DFT results

r2SCAN+rVV10 run on otherwise pristine 2×1-reconstructed silicon (001) surface, loss peak (mostly the Ge-H stretch of GeH bonded to three Si; the higher in wavenumber of 2 such) in the infrared difference spectrum (after less before, reacting groups only, field normal to the surface, 20 cm-1 line width) of the step H* + H* → H2(g) (at neighbouring atoms of two dimers in one row (Ge-H and Ge-H)), in-plane cell area of 2.4 nm² (remark: not checked against measurements; this method's intensities are noisy on Si and Ge, and weak ones by twofold or more; the product may have lower forms) finished: IR intensity loss per cell (equivalent single line of the same peak height) = 22 km/mol
r2SCAN-D4//ωB97X-D3(BJ) run on intermediate of the gas-phase ligand exchange Ru(EtCp)(dmpd) + AlH3 → RuH(EtCp) + AlH2(dmpd), singlet, with both the old and the new bonds; dmpd: 2,4-dimethylpentadienyl (remark: not checked against measurements) finished: ΔH(298 K) relative to separated reactants = -128.9 kJ mol⁻¹
HSE06 run on Ge, divacancy (V2) (V_Ge–V_Ge), at the measured lattice, charge -1, spin 1/2, about Cs symmetry, nucleus: Ge with 4 Ge at 2.45 to 2.50 Å, 2.5 Å from the atom with the most spin, mean of 2 alike, the lower in isotropic coupling's size of 2 such (remark: this charge is never the stable one; may be spin-contaminated; the isotropic part lacks core polarization) finished: ⁷³Ge isotropic HF parameter a = -11.0 MHz, b(⁷³Ge) (hyperfine tensor with A∥ = a + 2b) = -2.43 MHz
scalar-relativistic MP2 run on isolated neutral Fe–Co diatomic system, b = 0 trajectory on the lowest electronic state found, as a function of relative translational energy (remark: not checked against measurements) finished: minimum approach distance at an energy of 100 eV = 0.901 Å, minimum approach distance at an energy of 1000 eV = 0.517 Å, minimum approach distance at an energy of 3000 eV = 0.3649 Å
HSE06 on r2SCAN geometries run on melt-quenched amorphous InGaZnO4 (quench rate 3 K/ps), Ga atom (bonded to 4 O; 3.57 Å from the defect) at an O vacancy holding one H (charge -1; as H on metal; the missing O was bonded to 2 In and 1 Zn; nearest metals Zn at 1.4 Å, Ga at 1.5 Å, In at 2.4 Å, Zn at 2.9 Å and Zn at 3.5 Å) (remark: such values missed their lab check; a learned potential made the glass; metals trap two of the electrons, and in HSE06 such forms are almost never as stable as charge +1) finished: ⁷¹Ga quadrupolar coupling constant C_Q = -29.9 MHz
transition-state theory on RPBE//r2SCAN+rVV10 run on hydroxylated monoclinic HfO2(-111) with 2.3×10¹⁴ cm⁻² terminal and 2.3×10¹⁴ cm⁻² bridging OH groups, reaction O-H* + O-Hf(NEt2)3* → (O)2Hf(NEt2)2* + HNEt2 (later ligand exchange; following O-H* + Hf(NEt2)4 → O-Hf(NEt2)3* + HNEt2; the grafted Hf is bonded to two O of the surface), A = 1.31 nm² per surface cell (remark: r2SCAN+rVV10 missed its lab check on barriers; a higher saddle may lie on the way; the products lie above the transition state) finished: log10 of the rate coefficient for crossing the barrier, in s⁻¹, at 100 °C = 8.4, log10 of the rate coefficient for crossing the barrier, in s⁻¹, at 200 °C = 9.4, log10 of the rate coefficient for crossing the barrier, in s⁻¹, at 300 °C = 10.0, log10 of the rate coefficient for crossing the barrier, in s⁻¹, at 400 °C = 10.5
r2SCAN+rVV10//rev-vdW-DF2 run on decomposition of adsorbed CH3CH(CH3)CH3 to adsorbed CH3C(CH3)CH3 and adsorbed H on the nitrogen-terminated (10-11) face of ε-TaN (remark: the same calculation in rev-vdW-DF2 missed its lab check) finished: ETS − EIS, with the adsorbed reactant as initial state = 0.53 eV, apparent activation energy relative to the gas-phase reactant = -0.30 eV
optB88-vdW//rev-vdW-DF2 run on reaction of adsorbed Ti(CH3)I3 with adsorbed H to give adsorbed TiI3 and adsorbed CH4 on Al-terminated γ-TiAl(110) (remark: this method puts whole depositions too far uphill) finished: ΔE of reaction with adsorbates at infinite separation = 0.05 eV
transition-state theory on optB88-vdW//r2SCAN+rVV10 run on methylated amorphous SiO2 (a model of SiOCH), with 2.8 Si-CH3 and 1.4 OH per nm², (1,3-cyclohexadiene)(p-cymene)ruthenium adsorbed, 1.45 nm² cell, gas at 10 Pa (remark: not checked against measurements; one patch of a glass that a learned potential made; the slab may have a lower form) finished: log10(equilibrium coverage) of the molecularly adsorbed species at 250 °C, as a fraction of sites and with reactions neglected = -4.3
a collision-limit estimate on ωB97M-V//PBE0-D3(BJ) run on the gas-phase reaction SiH2(OH2) → SiH2 + H2O (remark: not checked against measurements) finished: log10 k∞ (s⁻¹), upper bound, 200 °C = 9.5, log10 k∞ (s⁻¹), upper bound, 300 °C = 10.6, log10 k∞ (s⁻¹), upper bound, 400 °C = 11.4
PBEsol run on Ta (#229), substitutional Rh (Ta site) at the 1/2⟨111⟩ dislocation of edge character, dislocation with b = 1/2⟨111⟩ lying along ⟨112⟩ in the (110) slip plane, defect–image distance 8.0 Å along the line finished: dNN(Rh) in the bulk = 2.81 Å, net charge on the rhodium atom from Löwdin population analysis, in the bulk = 0.26 e
r2SCAN ΔSCF on r2SCAN+rVV10 geometries run on bare Al(111), Mo atom (bonded to 2 O and 2 Cl, and to 2 Al of the surface) of intact adsorbed MoO2Cl2, coverage 0.91 per nm² (remark: its lab check passed, but had no case like this; partly dissociated, with a bond stretched by over 18%; its calibration, in a metal, may not carry over; at best metastable, as a reacted form is lower; less sure for a transition metal in a compound) finished: Mo 3d5/2 BE (vs. EF, one-point calibration to experiment) = 228.56 eV
HISS run on N on O's site in amorphous In-Ga-Zn oxide (In:Ga:Zn = 2:1:1), at an O site originally bonded to Ga at 1.87 Å, In at 2.10 Å, In at 2.25 Å (remark: a learned potential made the glass; not checked against measurements, and a related check on crystals missed; one site in one model) finished: O vacancy filling energy relative to ½N2 (q = 0 empty, q = -1 filled, EF at the CBM, negative if exothermic) = -0.25 eV, O vacancy filling energy relative to ½N2 (q = +2 empty, q = -1 filled, EF at the CBM, negative if exothermic) = -0.56 eV
harmonic transition-state theory on rev-vdW-DF2 run on reaction dmbd* + O* → CH3C(CH2)C(CH2)CH2* + OH* on Ru(10-15), dmbd: 2,3-dimethylbutadiene (remark: this method missed its lab check on barriers) finished: 200 °C forward rate constant per site at unit coverages, log10(k/s⁻¹) = -4.5, 300 °C forward rate constant per site at unit coverages, log10(k/s⁻¹) = -1.5, 400 °C forward rate constant per site at unit coverages, log10(k/s⁻¹) = 0.6, log10(k_rev/s⁻¹) at 300 °C, per site at unit coverages = 0.1
r2SCAN+rVV10//rev-vdW-DF2 run on CHCHCHCHCCHC* + O* -> CCHCHCHCCHC* + OH* on Ir (111) (remark: not checked against measurements) finished: ΔE of reaction with adsorbates at infinite separation = 0.04 eV
ωB97M-V//PBE0-D3(BJ) run on gas-phase reaction InMe2(CH2tBu) → InMe2 + CH2tBu (remark: not checked against measurements) finished: BDE at 298 K = 259.7 kJ mol⁻¹, ΔG_rxn at 298 K and 1 bar = 203 kJ mol⁻¹, ΔG_rxn at 500 K and 1 bar = 162 kJ mol⁻¹, ΔG_rxn at 700 K and 1 bar = 121 kJ mol⁻¹
ωB97M-V//ωB97X-D3(BJ) run on vapor-phase conversion of Mo(CO)5 into MoH(CH3)(CO)5 via CH4 oxidative addition (remark: this method missed its lab check on activation energies) finished: H(TS) − H(separated reactants) at 298 K on the singlet (S = 0) surface = 94.1 kJ mol⁻¹
harmonic transition-state theory on rev-vdW-DF2 run on reaction MoH2(EtCp)2* → MoH2(cyclo[C(CH2CH2)CHCHCHCH])(EtCp)* + H* on Mo(110) (remark: this method missed its lab check on barriers; it probably has a faster way to split) finished: log10 of the forward rate constant in s⁻¹ at 200 °C = 6.3, log10 of the forward rate constant in s⁻¹ at 300 °C = 7.4, log10 of the forward rate constant in s⁻¹ at 400 °C = 8.1, log10(k_rev/s⁻¹) at 300 °C, per site at unit coverages = 2.9, common logarithm of the reaction probability per molecule striking the surface from the gas at 300 °C = 0.0
PBE0-D3(BJ) on r2SCAN+rVV10 geometries run on Si3N4 in the amorphous state, reaction Si-N + H2 → Si-H + H-N of one molecule with one Si-N bond, attack at Si 4-fold coordinated by N, leaving N 2-fold coordinated by Si with a 113° bond angle, one 1.66 Å bond chosen for low TS and product energies (remark: a learned potential made the glass) finished: calculated gamma-point energy gap of the simulation cell before exposure to the molecule = 4.89 eV, calculated band gap Eg of the simulation cell (Γ point, pre-reactive complex) = 4.83 eV
PBEsol run on zinc-blende SiC, niobium at the carbon position, q = +3, Nb displaced from the lattice site on relaxation, similar to a vacancy–interstitial complex finished: niobium–carbon separation (3 closest C atoms neighbouring Nb or its initial position) = 2.12 Å, spring constant for stretching between niobium and each of the 3 closest carbon atoms adjacent to it or to its initial position = 10.9 eV/Å², niobium–silicon separation (3 closest Si atoms neighbouring Nb or its initial position) = 2.33 Å, spring constant for stretching between niobium and each of the 3 closest silicon atoms adjacent to it or to its initial position = 17.0 eV/Å², 4th shortest Nb···Si contact distance among Si atoms adjacent to Nb or to its initial position = 3.12 Å, longitudinal spring constant between niobium and its 4th nearest silicon atom among the neighbors of its relaxed and initial positions = 0.0 eV/Å²
scalar-relativistic r2SCAN run on isolated neutral Li–Te diatomic system, positive sign corresponds to δ+ on Te, lowest electronic state obtained finished: dipole at 0.1 Å internuclear separation = 2.26 D, dipole at 0.125 Å internuclear separation = 2.36 D, dipole at 0.15 Å internuclear separation = 1.93 D, dipole at 0.2 Å internuclear separation = -0.40 D, dipole at 0.25 Å internuclear separation = -0.29 D, dipole at 0.3 Å internuclear separation = -0.39 D
scalar-relativistic r2SCAN run on isolated neutral Be–Os diatomic system, lowest electronic state found, unrestricted calculation finished: ⟨S²⟩ at 1 Å = 2.03, ⟨S²⟩ at 1.1 Å = 2.05, ⟨S²⟩ at 1.2 Å = 2.07, ⟨S²⟩ at 1.3 Å = 2.16, ⟨S²⟩ at 1.4 Å = 2.23, ⟨S²⟩ at 1.5 Å = 2.32
r2SCAN-D4//ωB97X-D3(BJ) run on gaseous SeOF⁻, singlet, anion of: fluorooxoselenium finished: singlet–triplet splitting ΔEST (triplet minus singlet, no ZPE) = 0.15 eV
r2SCAN on HSE06 geometries run on wurtzite AlN (P63mc), N on Al's site, charge -3, spin 1/2, about C1 symmetry, nucleus: Al with 4 N at 1.79 to 1.89 Å, 1.79 Å from the atom with the most spin (remark: the isotropic part lacks core polarization) finished: isotropic ²⁷Al HFCC = 51.2 MHz, ²⁷Al dipolar hyperfine coupling b (A∥ = a_iso + 2b) = 7.03 MHz
r²SCAN run on defect of charge +2 consisting of holes self-trapped as a peroxide in an amorphous oxide of indium, gallium and zinc in the atomic ratio 2:3:1, average for sites at the top of the valence band (remark: a learned potential made the glass; not checked against measurements, and a related check on crystals missed) finished: Ec − ε(2+/0) = 1.65 eV, ε(2+/0) − Ev = -0.07 eV
r2SCAN ΔSCF on r2SCAN+rVV10 geometries run on clean RuAl(110), O atom (bonded to C; one of 3 alike) of intact adsorbed Mo(CO)6, adsorbate coverage of 1.00 per nm² (remark: its lab check passed, but had no case like this; at best metastable, as a reacted form is lower; a charge-transfer final state, so the main line may lie higher) finished: O 1s BE (vs. EF, one-point calibration to experiment) = 532.52 eV
a collision-limit estimate on ωB97M-V//PBE0-D3(BJ) run on the gas-phase reaction SiMe(OMe)3 → Si(OMe)3 + Me (remark: not checked against measurements) finished: log10 k∞ (s⁻¹), upper bound, 200 °C = -27.7, log10 k∞ (s⁻¹), upper bound, 300 °C = -19.7, log10 k∞ (s⁻¹), upper bound, 400 °C = -14.1
PBEsol run on NbSi2 (#180), randomly located niobium vacancy defects (V_Nb), 3.2 defects per 100 lattice sites, i.e. 10% of the Nb sublattice finished: density of states at the Fermi level = 0.30 states/(eV atom)
scalar-relativistic CCSD(T) run on isolated neutral K–Ni diatomic system, lowest-energy electronic solution found, vs. two non-interacting atoms (remark: not checked against measurements) finished: interatomic potential at 0.2 Å = 9998.8 eV, interatomic potential at 0.25 Å = 6196.9 eV, interatomic potential at 0.3 Å = 3982.5 eV, interatomic potential at 0.35 Å = 2670.1 eV, interatomic potential at 0.4 Å = 1870.9 eV, interatomic potential at 0.45 Å = 1363.5 eV
PW6B95-D3(BJ) on a saddle from the learned potential OrbMol-v2 run on the gas-phase insertion TiCl4 + SiF2 → Ti(SiClF2)Cl3 (remark: not checked against measurements; DFT didn't confirm this saddle) finished: electronic energy of the singlet transition state relative to the separated reactants = -10.0 kJ mol⁻¹
PBEsol + defect scattering theory run on W (Im-3m), off-center O on W's site (remark: spin-orbit coupling would change it) finished: residual resistivity per atomic percent in the dilute limit = 11.8 μΩ cm per at.%
rev-vdW-DF2 run on Sb in place of one Rh atom 0.5 Å below the Si-terminated MnP-type RhSi(011) surface, axes b < a < c, Sb relaxes off the site (remark: metastable, as the impurity lies lower away from the site) finished: vertical position of Sb above the clean surface's outermost atoms = 0.87 Å, off-site displacement of Sb = 1.56 Å, shortest d(Sb–Rh) = 2.67 Å, shortest d(Sb–Si) = 2.77 Å, q_Bader(Sb) = 0.21 e, largest atomic displacement in the host lattice = 0.41 Å